First-principles data

K2 O6 Pd1 Pu1 (I4/mmm, tetragonal) by r2SCAN => states at Fermi level with spin-orbit coupling 0.34 per eV per atom